First-principles data

We ran r2SCAN on the edge-type threading dislocation in AlN (space group P63mc) (Burgers vector 1/3⟨11-20⟩, line along [0001], glide plane (1-100), core structure: 5/7 ring, dipole array with cores 18 Å apart) (remark: not checked against measurements; microscopy shows another core structure) and found that its shortest Al-N bond (at the core) is 1.81 Å, its longest Al-N bond (at the core) is 2.05 Å, its Al-Al bond length (at the core) is 2.28 Å and its N-N bond length (at the core) is 1.61 Å.